DFT-PBEsol predicts that a substitutional iron impurity at the cobalt site in Co<sub>2</sub>YB<sub>2</sub> (I4/mmm) (substitution level 1/10) has a density of electronic states g(E) within roughly 0.4 eV on either side of the Fermi level of 0.403 states/eV per atom. DFT-PBEsol gives a neutral C vacancy in Si2CGe (P3m1) (under +2% of biaxial strain in the (0001) plane (on the ordered crystal's own axes), 36-atom cell) a density of electronic states g(E) within roughly 0.4 eV on either side of the Fermi level of 0.181 states/eV per atom. DFT-r2SCAN gives HfNb3C4 (R-3m) a density of electronic states g(E) within roughly 0.4 eV on either side of the Fermi level of 0.315 states/eV per atom. DFT-r2SCAN predicts that SnNi<sub>2</sub>Hf<sub>2</sub> (P4/mbm) has a density of electronic states g(E) within roughly 0.4 eV on either side of the Fermi level of 0.426 states/eV per atom.